Calculated properties

Q: What does r2SCAN give for KBa2AcO4 (space group P2/m)?
A: The nearest neighbours (Ac–O) is 2.53 Å, the nearest neighbours (Ba–O) is 2.67 Å and the nearest neighbours (K–O) is 2.72 Å.

Q: What does r²SCAN+rVV10 give for BaBr4 (space group P-1)?
A: The nearest neighbours (Br–Br) is 2.41 Å and the nearest neighbours (Ba–Br) is 3.24 Å.

Task: estimate the r²SCAN+U result for FeIrO4 (space group P2/c).
Answer: nearest neighbours (Ir–O) 1.91 Å and nearest neighbours (Fe–O) 1.98 Å

Q: What does r2SCAN give for YIn (space group P4/mmm)?
A: The nearest neighbours (Y–In) is 3.29 Å.

Task: estimate the r2SCAN result for Ti4N (space group Pm-3m).
Answer: nearest neighbours (Ti–N) 2.08 Å and nearest neighbours (Ti–Ti) 2.94 Å

Task: estimate the r²SCAN+rVV10 result for K3Pu2Cl8 (space group Cmmm).
Answer: nearest neighbours (Pu–Cl) 2.88 Å and nearest neighbours (K–Cl) 3.04 Å

Task: estimate the r²SCAN+U+rVV10 result for TlBaMnBr5 (space group C2/c).
Answer: nearest neighbours (Mn–Br) 2.51 Å, nearest neighbours (Ba–Br) 3.09 Å and nearest neighbours (Tl–Br) 3.15 Å

Task: estimate the r2SCAN result for YRuH4 (space group P21/c).
Answer: nearest neighbours (Ru–H) 1.66 Å and nearest neighbours (Y–H) 2.26 Å

Q: What does r2SCAN give for CaCu5-type GdCu5?
A: The nearest neighbours (Cu–Cu) is 2.48 Å and the nearest neighbours (Gd–Cu) is 2.90 Å.

Task: estimate the r2SCAN result for TiPdCu4 (space group F-43m).
Answer: nearest neighbours (Cu–Cu) 2.38 Å, nearest neighbours (Pd–Cu) 2.79 Å and nearest neighbours (Ti–Cu) 2.79 Å

Task: estimate the r2SCAN result for NdPdScSe3 (space group P21/m).
Answer: nearest neighbours (Pd–Se) 2.54 Å, nearest neighbours (Sc–Se) 2.68 Å and nearest neighbours (Nd–Se) 2.98 Å

Q: What does r2SCAN give for La2AgAuZn4 (space group Amm2)?
A: The nearest neighbours (Zn–Zn) is 2.53 Å, the nearest neighbours (Ag–Zn) is 2.80 Å, the nearest neighbours (Au–Zn) is 2.80 Å, the nearest neighbours (La–Ag) is 3.06 Å and the nearest neighbours (La–Au) is 3.06 Å.

Task: estimate the r2SCAN result for La3Ni7Au2 (space group R-3m).
Answer: nearest neighbours (Ni–Ni) 2.52 Å, nearest neighbours (Ni–Au) 2.65 Å, nearest neighbours (La–Ni) 2.93 Å and nearest neighbours (La–Au) 3.01 Å

Q: What does r²SCAN+U give for Rb2NpI4Br2 (space group C2/m)?
A: The nearest neighbours (Np–Br) is 2.75 Å, the nearest neighbours (Np–I) is 3.01 Å and the nearest neighbours (Rb–Br) is 3.51 Å.

Q: What does r2SCAN give for CrMnRuGe (space group F-43m)?
A: The nearest neighbours (Cr–Mn) is 2.60 Å, the nearest neighbours (Mn–Ru) is 2.60 Å and the nearest neighbours (Ru–Ge) is 2.60 Å.

Task: estimate the r²SCAN+U result for TiVO3 (space group P1).
Answer: nearest neighbours (Ti–O) 1.86 Å and nearest neighbours (V–O) 2.03 Å

Task: estimate the r2SCAN result for Pt8Zn2Sb (space group C2/m).
Answer: nearest neighbours (Pt–Zn) 2.56 Å, nearest neighbours (Pt–Sb) 2.66 Å and nearest neighbours (Pt–Pt) 2.72 Å

Q: What does r²SCAN+rVV10 give for Na2I3Br6 (space group C2/c)?
A: The nearest neighbours (I–Br) is 2.68 Å and the nearest neighbours (Na–Br) is 2.89 Å.

Q: What does r2SCAN give for Pd2AgBi2 (space group Immm)?
A: The nearest neighbours (Pd–Ag) is 2.71 Å and the nearest neighbours (Pd–Bi) is 2.96 Å.

Task: estimate the r²SCAN+U result for Cu2MnPaO6 (space group P1).
Answer: nearest neighbours (Mn–O) 1.89 Å, nearest neighbours (Cu–O) 1.92 Å and nearest neighbours (Pa–O) 2.11 Å

Q: What does r2SCAN give for Ti3NiRh2GaAl2 (space group Amm2)?
A: The nearest neighbours (Ni–Al) is 2.41 Å, the nearest neighbours (Ni–Ga) is 2.42 Å, the nearest neighbours (Rh–Al) is 2.62 Å and the nearest neighbours (Ti–Rh) is 2.64 Å.

Q: What does r²SCAN+U give for Sr5Ca3Mn7TiO24 (space group Cm)?
A: The nearest neighbours (Mn–O) is 1.86 Å, the nearest neighbours (Ti–O) is 1.91 Å, the nearest neighbours (Ca–O) is 2.39 Å and the nearest neighbours (Sr–O) is 2.47 Å.

Task: estimate the r2SCAN result for CsNaV2O6 (space group C2/c).
Answer: nearest neighbours (V–O) 1.64 Å, nearest neighbours (Na–O) 2.24 Å and nearest neighbours (Cs–O) 3.02 Å

Q: What does r2SCAN give for ErPtZn (space group Pnma)?
A: The nearest neighbours (Pt–Zn) is 2.65 Å and the nearest neighbours (Er–Pt) is 2.86 Å.

Task: estimate the r²SCAN+U result for Ba3NbV2O9 (space group Cm).
Answer: nearest neighbours (V–O) 1.81 Å, nearest neighbours (Nb–O) 1.96 Å and nearest neighbours (Ba–O) 2.82 Å

Q: What does r2SCAN give for AgSbSeS (space group P4/mmm)?
A: The nearest neighbours (Ag–Se) is 2.79 Å and the nearest neighbours (Sb–S) is 2.79 Å.

Task: estimate the r2SCAN result for VMoRh2 (space group P4/mmm).
Answer: nearest neighbours (Mo–Rh) 2.70 Å and nearest neighbours (V–Rh) 2.70 Å

Q: What does r2SCAN give for Co2SnP (space group Pmmn)?
A: The nearest neighbours (Co–P) is 2.17 Å and the nearest neighbours (Co–Sn) is 2.65 Å.

Q: What does r²SCAN+U give for FeAsO4 (space group P-1)?
A: The nearest neighbours (As–O) is 1.67 Å and the nearest neighbours (Fe–O) is 1.88 Å.

Task: estimate the r2SCAN result for PdInF6 (space group P-1).
Answer: nearest neighbours (Pd–F) 1.96 Å and nearest neighbours (In–F) 2.03 Å

Task: estimate the r²SCAN+rVV10 result for Ba2LuInS5 (space group Cmc21).
Answer: nearest neighbours (In–S) 2.40 Å, nearest neighbours (Lu–S) 2.57 Å and nearest neighbours (Ba–S) 3.13 Å

Task: estimate the r2SCAN result for DyNiSb2 (space group P4/nmm).
Answer: nearest neighbours (Ni–Sb) 2.53 Å, nearest neighbours (Sb–Sb) 3.06 Å and nearest neighbours (Dy–Ni) 3.12 Å